First-principles data

Crystal	Symmetry	Case	Functional	Lowest zone-center optical phonon frequency (negative if imaginary) [cm-1]
Al3SbSe2	Immm	at 0.5 GPa	PET-OMat-S (machine-learned potential)	-44.86